PBEsol + Boltzmann transport with a constant relaxation time run on lutetium nickel silicide (Lu2Ni3Si5) (Ibam), r²SCAN meta-GGA geometry, axes labelled b, a, c from longest to shortest (remark: the same calculation in r2SCAN missed its lab check on Hall coefficients for a constant mean free path) finished: ordinary weak-field Hall coefficient at 295 K (negative if electron-like) (field along a) = 10.9 ×10⁻¹⁰ m³/C, ordinary weak-field Hall coefficient at 295 K (negative if electron-like) (field along b) = 9.24 ×10⁻¹⁰ m³/C, ordinary weak-field Hall coefficient at 295 K (negative if electron-like) (field along c) = 13.2 ×10⁻¹⁰ m³/C, ordinary weak-field Hall coefficient at 295 K (negative if electron-like) (averaged over directions) = 11.1 ×10⁻¹⁰ m³/C
binary-encounter-Bethe (BEB) theory on Hartree-Fock orbitals with an ωB97M-V threshold run on gaseous HfCl3, name: hafnium trichloride (remark: not checked against measurements; Hartree-Fock's electronic state may differ from DFT's) finished: peak total electron-impact ionization cross section = 13.0 Å², electron energy at the peak of the ionization cross section = 70 eV
transition-state theory on optB88-vdW//r2SCAN+rVV10 run on bare Ru(0001), reaction C4H10N* + H2O → BuNH2 + OH* at a full inhibitor layer of butylamine (bound by BuNH2 → C4H10N* + ½ H2; 2.5 per nm²), 1.57 nm² cell, gas at 10 Pa (remark: r2SCAN+rVV10 missed its lab check on layers' densities and losses; a higher saddle may lie on the way; the loss may only thin the layer) finished: log10 of the net rate per site in s⁻¹, ignoring competing reactions (150 °C) = -2.1, log10 of the net rate per site in s⁻¹, ignoring competing reactions (250 °C) = -1.5, log10 of the net rate per site in s⁻¹, ignoring competing reactions (350 °C) = -1.2, log10 of the net rate per site in s⁻¹, ignoring competing reactions (450 °C) = -0.9
transition-state theory on HSE06-D3(BJ)//r2SCAN+rVV10 run on amorphous SiO2 with 4.1 OH per nm², bis(ethylcyclopentadienyl)ruthenium adsorbed on a full inhibitor layer of methanesulfonic acid (bound by MeSO3H + OH* → CH3SO3* + H2O; 3.4 per nm²), less one molecule per cell,, 1.45 nm² cell, gas at 10 Pa (remark: not checked against measurements; one patch of a glass that a learned potential made; the slab has a lower form; with estimated vibrations) finished: log10 of the equilibrium fractional coverage by the intact molecule, ignoring reactions (250 °C) = -6.0